DFT results

Q: What does r2SCAN meta-GGA give for cubic Cu<sub>3</sub>Ti<sub>4</sub>O<sub>12</sub> (Im-3, cubic)?
A: The T<sub>C</sub> is 43 K, the magnetic transition temperature from mean-field theory (MFT) is 65 K, the Weiss constant θ is 65 K and the magnon band width is 189 meV.

Q: What does r2SCAN meta-GGA give for orthorhombic LaY<sub>2</sub>Pd (Pnma, orthorhombic)?
A: The T<sub>C</sub> is 55 K, the magnetic transition temperature from mean-field theory (MFT) is 64 K, the Weiss constant θ is 64 K and the magnon band width is 166 meV.

Q: What does r2SCAN meta-GGA give for orthorhombic MnCr<sub>2</sub>IrO<sub>8</sub> (Cmmm, orthorhombic)?
A: The T<sub>C</sub> is 260 K, the magnetic transition temperature from mean-field theory (MFT) is 418 K, the Weiss constant θ is 235 K, the magnon band width is 263 meV, the quadratic spin-wave dispersion coefficient is 232 meV Å² and the exchange stiffness is 4.7 pJ/m.

Task: estimate the r2SCAN meta-GGA result for hexagonal Sc<sub>6</sub>SiBi<sub>2</sub> (P-62m, hexagonal).
Answer: T<sub>C</sub> 185 K, magnetic transition temperature from mean-field theory (MFT) 376 K and magnon band width 517 meV

Q: What does r2SCAN meta-GGA give for trigonal ScZrAu<sub>2</sub>Zn<sub>2</sub> (P-3m1, trigonal)?
A: The T<sub>C</sub> is 43 K, the magnetic transition temperature from mean-field theory (MFT) is 53 K, the Weiss constant θ is 53 K and the magnon band width is 49 meV.

Q: What does r2SCAN meta-GGA give for hexagonal TiVGeC (P6<sub>3</sub>mc, hexagonal)?
A: The T<sub>C</sub> is 86 K.

Q: What does r²SCAN+U give for rhombohedral EuNb<sub>2</sub>V<sub>2</sub>O<sub>11</sub> (R-3m, rhombohedral)?
A: The T<sub>C</sub> is 0.44 K, the magnetic transition temperature from mean-field theory (MFT) is 0.61 K, the Weiss constant θ is 0.61 K, the magnon band width is 0.064 meV, the quadratic spin-wave dispersion coefficient is 0.28 meV Å² and the exchange stiffness is 0.00 pJ/m.

Task: estimate the r2SCAN meta-GGA result for trigonal Rb<sub>3</sub>NaCd<sub>2</sub>F<sub>9</sub> (P-3m1, trigonal).
Answer: T<sub>C</sub> 89 K, quadratic spin-wave dispersion coefficient 470 meV Å² and exchange stiffness 0.75 pJ/m

Q: What does r2SCAN meta-GGA give for monoclinic ZrCu (Cm, monoclinic)?
A: The T<sub>C</sub> is 6.2 K, the magnetic transition temperature from mean-field theory (MFT) is 8.1 K, the Weiss constant θ is 7.9 K and the magnon band width is 38 meV.

Q: What does r2SCAN meta-GGA give for monoclinic HfTi<sub>2</sub>Te<sub>4</sub> (C2/m, monoclinic)?
A: The T<sub>C</sub> is 119 K.

Q: What does r2SCAN meta-GGA give for orthorhombic HfTiAu<sub>6</sub> (Pmm2, orthorhombic)?
A: The T<sub>C</sub> is 32 K, the magnetic transition temperature from mean-field theory (MFT) is 46 K, the Weiss constant θ is 46 K and the magnon band width is 140 meV.

Task: estimate the r2SCAN meta-GGA result for tetragonal Sr<sub>2</sub>CuRhO<sub>6</sub> (I4/m, tetragonal).
Answer: T<sub>C</sub> 350 K and Weiss constant θ 312 K

Task: estimate the r2SCAN meta-GGA result for filled skutterudite LaFe<sub>4</sub>As<sub>12</sub> (Im-3, cubic).
Answer: T<sub>C</sub> 46 K, magnetic transition temperature from mean-field theory (MFT) 51 K and Weiss constant θ 51 K
Measurements on it find a Curie temperature of 5.2 K (filled skutterudite, polycrystal, resistivity and magnetization).

Task: estimate the r2SCAN meta-GGA result for orthorhombic YMnFeO<sub>5</sub> (Pbam, orthorhombic).
Answer: T<sub>C</sub> 144 K, magnetic transition temperature from mean-field theory (MFT) 295 K and magnon band width 69 meV

Task: estimate the r2SCAN meta-GGA result for SiB6 (R-3m).
Answer: T<sub>C</sub> 30 K, magnetic transition temperature from mean-field theory (MFT) 180 K, Weiss constant θ 180 K and magnon band width 375 meV

Task: estimate the r²SCAN+U result for monoclinic CsEuTaS<sub>4</sub> (P2<sub>1</sub>/m, monoclinic).
Answer: T<sub>C</sub> 0.71 K, magnetic transition temperature from mean-field theory (MFT) 1.4 K, Weiss constant θ 1.4 K, magnon band width 0.18 meV, quadratic spin-wave dispersion coefficient 0.27 meV Å² and exchange stiffness 0.00 pJ/m

Q: What does r2SCAN meta-GGA give for tetragonal MoPt<sub>6</sub>Ga (P4/mmm, tetragonal)?
A: The T<sub>C</sub> is 205 K and the magnon band width is 221 meV.

Q: What does r2SCAN meta-GGA give for Sr₄SnRuO₈ (P4/mmm, #123)?
A: The T<sub>C</sub> is 77 K.

Q: What does r2SCAN meta-GGA give for shandite-type Ni3Pb2Se2 (R-3m)?
A: The T<sub>C</sub> is 15 K, the magnetic transition temperature from mean-field theory (MFT) is 19 K, the Weiss constant θ is 19 K, the magnon band width is 140 meV, the quadratic spin-wave dispersion coefficient is 416 meV Å² and the exchange stiffness is 0.40 pJ/m.

Task: estimate the r2SCAN meta-GGA result for monoclinic CaLaMnRuO<sub>6</sub> (Pc, monoclinic).
Answer: T<sub>C</sub> 295 K, magnetic transition temperature from mean-field theory (MFT) 437 K, magnon band width 105 meV and quadratic spin-wave dispersion coefficient 481 meV Å²

Task: estimate the r2SCAN meta-GGA result for Ta4FeNi (P4/mcc).
Answer: T<sub>C</sub> 376 K, quadratic spin-wave dispersion coefficient 1480 meV Å² and exchange stiffness 5.0 pJ/m

Task: estimate the r2SCAN meta-GGA result for cubic Ti<sub>6</sub>RhZn (Pm-3, cubic).
Answer: T<sub>C</sub> 58 K

Q: What does r2SCAN meta-GGA give for Ti4Ni3Pd (R-3m)?
A: The T<sub>C</sub> is 98 K and the magnon band width is 326 meV.

Q: What does r2SCAN meta-GGA give for Ba2IrO6 (P63mc)?
A: The T<sub>C</sub> is 120 K.

Q: What does r2SCAN meta-GGA give for tetragonal V<sub>2</sub>Ni<sub>9</sub>Cu (P4/mmm, tetragonal)?
A: The T<sub>C</sub> is 32 K, the magnetic transition temperature from mean-field theory (MFT) is 41 K and the Weiss constant θ is 41 K.

Q: What does r2SCAN meta-GGA give for tetragonal ZrCoGe (P4/nmm, tetragonal)?
A: The T<sub>C</sub> is 193 K, the quadratic spin-wave dispersion coefficient is 710 meV Å² and the exchange stiffness is 5.3 pJ/m.

Q: What does r2SCAN meta-GGA give for hexagonal Zr<sub>5</sub>MnAs<sub>3</sub> (P6<sub>3</sub>/mcm, hexagonal)?
A: The T<sub>C</sub> is 152 K, the magnetic transition temperature from mean-field theory (MFT) is 193 K, the Weiss constant θ is 193 K, the magnon band width is 94 meV, the quadratic spin-wave dispersion coefficient is 762 meV Å² and the exchange stiffness is 3.5 pJ/m.

Q: What does r2SCAN meta-GGA give for orthorhombic La<sub>5</sub>Ge<sub>2</sub>Sb<sub>2</sub> (Cmce, orthorhombic)?
A: The T<sub>C</sub> is 50 K, the magnetic transition temperature from mean-field theory (MFT) is 59 K, the Weiss constant θ is 59 K and the magnon band width is 56 meV.

Task: estimate the r²SCAN+U result for Eu3(BO3)2 (C2/c).
Answer: T<sub>C</sub> 24 K, magnetic transition temperature from mean-field theory (MFT) 35 K, Weiss constant θ 34 K, magnon band width 4.7 meV, quadratic spin-wave dispersion coefficient 5.4 meV Å² and exchange stiffness 0.31 pJ/m

Q: What does r2SCAN meta-GGA give for tetragonal CoRu<sub>4</sub>Ir<sub>4</sub> (I4/mmm, tetragonal)?
A: The T<sub>C</sub> is 210 K, the magnetic transition temperature from mean-field theory (MFT) is 244 K, the Weiss constant θ is 244 K and the magnon band width is 151 meV.

Q: What does r2SCAN meta-GGA give for rhombohedral Ba<sub>4</sub>LuMn<sub>3</sub>O<sub>12</sub> (R-3m, rhombohedral)?
A: The T<sub>C</sub> is 48 K, the magnetic transition temperature from mean-field theory (MFT) is 98 K, the Weiss constant θ is -16 K, the magnon band width is 35 meV, the quadratic spin-wave dispersion coefficient is 113 meV Å² and the exchange stiffness is 0.34 pJ/m.

Task: estimate the r2SCAN meta-GGA result for Ba2VSe4 (P21/m).
Answer: T<sub>C</sub> 14 K, magnetic transition temperature from mean-field theory (MFT) 21 K, Weiss constant θ 21 K, magnon band width 24 meV, quadratic spin-wave dispersion coefficient 57 meV Å² and exchange stiffness 0.11 pJ/m